DFT results

With rev-vdW-DF2, we obtain for the band of the symmetric C-H stretch of CH3 bonded to N (2 modes per cell) at the reacting site before the step O-H* + (O)2Hf(NEtMe)2* → (O)3Hf(NEtMe)* + HNEtMe (earlier: Hf(NEtMe)4 binds at O-H and loses NEtMe as HNEtMe, then the grafted group loses NEtMe as HNEtMe to another O-H) on OH-terminated amorphous SiO2 (4.1 OH nm⁻²) (1.5 nm² cell) (remark: one small patch, and a learned potential made the glass) a mean internuclear distance r of the bonds taking part in the stretch of 1.108 angstrom. With RPBE, we obtain for a single Zr atom adsorbed on Ru(0001) with a monolayer of H in the fcc hollow sites (remark: the same calculation in r2SCAN+rVV10 missed its lab check on metal adatoms) an E_b of the adatom relative to the free atom (negative = bound) of -5.515 eV. Calculations on polar orthorhombic (Pca21) Hf0.25Zr0.75O2 with Si on 3.12% of the cation sites (stress-free, one quasi-random Zr24Hf7SiO64 cell, lowest unconstrained path found for polarization reversal in 32 formula units) with r2SCAN+rVV10 (remark: not checked against measurements) yield a polarisation switching barrier of 7.6 meV per formula unit. Calculations on O_i near the m-ZrO2(001)/a-SiO2 interface (3.6 Å into the monoclinic ZrO2 from interface 1, bonded to 1 O + 3 Zr at charge +2, bonded to 3 Zr at charge -2) with HSE (remark: one site in one model; the defect moves or rebonds away from this site; its depth differs with its charge; this method missed its lab check) yield a height of the +2/0 charge-state transition level above the valence band maximum of monoclinic ZrO2 of 1.48 eV, a (+2/0) trap depth below the conduction band of monoclinic ZrO2 (E_C − E_T) of 3.73 eV, an ε(+2/0) − E_VBM, a-SiO2 of 2.04 eV and a conduction band minimum of amorphous SiO2 minus the (+2/0) charge transition level of 5.43 eV. Calculations on the Li_i–Li_Ga pair in hexagonal GaN (charge +1, spin 1, about Cs symmetry, nucleus: Ga with 4 N at 1.93 to 1.94 Å, 1.94 Å from the atom with the most spin) with DD-PBE0 on HSE06 geometries (remark: the isotropic part lacks core polarization) yield an isotropic hyperfine parameter a(⁶⁹Ga) of -44.1 MHz and an anisotropic part (A∥ − a_iso)/2 of the ⁶⁹Ga hyperfine interaction of 0.81 MHz. Calculations on substitutional vanadium on the Al site in cubic ordered In0.25Al0.75P in P-43m (an ordered alloy) with r²SCAN yield a Bader charge of the V atom in charge state +1 of 1.38 e, a Bader charge of the V atom in charge state 0 of 1.33 e and a Bader charge of the V atom in charge state -1 of 1.18 e. Calculations on the Zr-O bond-breaking reaction in wet etching of Zr silicate by aqueous HF (cluster model Zr(OSiH3)2(OH)-OSiH3) (3 further explicit waters, etchant at 1 mol/L, a path on which the metal first binds the new group) with ωB97M-V/SMD//B3LYP-D4 (remark: this method missed its lab check; the metal has fewer neighbors than in many solids, so may react far more easily than its film; the metal may hold too few waters; ωB97M-V's barriers on metals are below measured ones; forms with a further bridge, which can be much lower, were left out) yield a gas-phase electronic contribution to the activation free energy at 25 °C of 49.2 kJ mol⁻¹, a continuum solvation correction ΔΔG_solv to the free-energy barrier at 25 °C of 10.8 kJ mol⁻¹, a zero-point correction to the Gibbs free energy barrier at 25 °C of -4.0 kJ mol⁻¹, a thermal enthalpy contribution to ΔG‡ at 25 °C of -2.2 kJ mol⁻¹ and a −TΔS‡ at 25 °C of 2.7 kJ mol⁻¹. With HSE06 on r2SCAN geometries, we obtain for an O atom (bonded to 2 In and 2 Zn; 4.00 Å from the defect) at two interstitial H from a split H2 (charge 0; as one H on metal and a hydroxyl; the metals nearest to either H are Zn at 1.6 Å, Zn at 1.9 Å, Ga at 2.3 Å, Zn at 2.5 Å and In at 2.7 Å) in amorphous indium gallium zinc oxide with an atomic ratio of In:Ga:Zn = 3:1:2 (remark: such values missed their lab check; a learned potential made the glass; includes a lasting rearrangement of the glass) a nuclear quadrupole coupling constant C_Q of ¹⁷O of 2.22 MHz. Calculations on the etch step (*Si)2(*SiH)SiI + HI(g) → (*Si)(*SiH)SiI2 + *SiH (HI breaking the Si-Si back bond) on dimerized Si(100)-(2×1) with one terminal Si-H bond per dimer atom (1.18 nm² cell) with r2SCAN+rVV10 yield a d(Si–I) of the new bond in the product of 2.71 angstrom and a d(Si–H) of the new bond in the product of 1.60 angstrom. Calculations on a W atom (in C12H30N4W; bonded to 4 N, and to 2 O of the surface) of reacted W(NtBu)2(NMe2)2 (turned into C12H31N4OW (with OH from the slab, on Hf and O)) on hydroxylated monoclinic HfO2(-111), with 2.3 terminal OH and 2.3 bridging OH per nm² (coverage 0.57 per nm²) with PBEsol ΔSCF on r2SCAN+rVV10 geometries (remark: not checked against measurements; other products may be lower; less sure for a transition metal in a compound) yield a core-level W 4f7/2 binding-energy shift (relative to W bonded to 4 N in gaseous W(NtBu)2(NMe2)2) of 0.34 eV. Calculations on an O atom (neighbours In at 2.08 Å (which has 6 O), In at 2.16 Å (6 O), In at 2.18 Å (6 O)) in amorphous indium gallium zinc oxide with an atomic ratio of In:Ga:Zn = 2:3:1 (defect-free, quenched sample 1, 1 eV broadening, energy scale calibrated to ZnO's measured peak) with r2SCAN with a full core hole (remark: not checked against measurements; a learned potential made the glass) yield a maximum cross-section σ_max of the 1st of 2 O K-edge absorption peaks of 1.04 Mb and an absolute height of the 2nd of 2 peaks in the oxygen K-edge absorption spectrum of 0.75 Mb. Calculations on the reaction cyclo[CH(O)CH2CH2CHCHCH2CH2CH]* → cod* + O* on Pt(111) (cod: 1,5-cyclooctadiene) with harmonic transition-state theory on rev-vdW-DF2 (remark: this method missed its lab check on barriers) yield a log₁₀ of the forward rate constant k_f (s⁻¹) at 200 °C of 2.5, a log₁₀ of the forward rate constant k_f (s⁻¹) at 300 °C of 4.4, a log₁₀ of the forward rate constant k_f (s⁻¹) at 400 °C of 5.8 and a log10 of the backward rate constant in site⁻¹ s⁻¹ at 300 °C and unit coverages of 2.0. With HSE, we obtain for Ag on Ge's site in diamond-cubic Ge in Fd-3m (at the measured lattice, charge -2, spin 1/2, about Cs symmetry, nucleus: Ge with 3 Ge at 2.43 to 2.45 Å and 1 Ag at 2.48 Å, with the most spin) (remark: probably depends on the cell's size; sensitive to the k-mesh; the isotropic part lacks core polarization) an isotropic component of the germanium-73 hyperfine tensor of -89.2 MHz and a ⁷³Ge anisotropic hf coupling A_aniso (A∥ = A_iso + 2A_aniso) of -12.5 MHz. Calculations on Rh_i in hexagonal AlNTi2 in P6_3/mmc with optB86b-vdW on r2SCAN geometries (remark: not checked against measurements) yield a Rh defect formation energy (reference: elemental bulk Rh) of 0.80 eV. Calculations on Co on C's site in C in Fd-3m (charge -2, 3 unpaired electrons) with r2SCAN + T-matrix (remark: not checked against measurements; leaves out scattering by the defect's spin or reorientation) yield a lowest phonon resonance frequency (sharp or broad resonance) in the scattering phase shifts of 8.3 THz. With rev-vdW-DF2, we obtain for the reaction Ti(N(CH3)2)3Cp(g) + 5/2 SiH2Cl2(g) → TiSi2(s) + CpH(g) + 3 CH3NCH2(g) + 1/2 SiCl2(g) + 3/2 H2(g) + 4 HCl(g) (remark: this method missed its lab check, putting depositions too far uphill) an electronic reaction energy ΔE_r of 7.75 eV, a free energy change of the reaction at 200 °C, 1 bar of each gas of 2.81 eV, a free energy change of the reaction at 300 °C, 1 bar of each gas of 1.91 eV and a free energy change of the reaction at 400 °C, 1 bar of each gas of 1.00 eV.